| crystal | symmetry | functional | remark | result |
|---|---|---|---|---|
| SnH | #166 | rev-vdW-DF2 | - | volume 19.6 Å³/atom |
| Cd4Mg2TeSSe4 | #12 | PET-MAD-S 1.6 (machine-learned potential) | - | lowest optical phonon at the zone centre (negative if imaginary) 46.78 cm⁻¹ |
| Al5NAsP2Sb | Cm | SevenNet-l3i5 (machine-learned potential) | - | shear modulus (Hill average) 33.11 GPa; Young's modulus (Hill average) 86.46 GPa; highest zone-centre vibration of the computed cell 545.1 cm⁻¹; energy of mixing from Al5NAs3Sb and Al5NP3Sb in the Cm structure 3.805 meV/atom; Poisson's ratio (Hill average) 0.306; longitudinal speed of sound in a polycrystal 5.933 km/s |
| ZnAuZr | #107 | SevenNet-0 (machine-learned potential) | doubtful: it relaxed to a cell whose proportions differ from the given one's by over 8% | lowest optical phonon at the zone centre (negative if imaginary) 98.62 cm⁻¹ |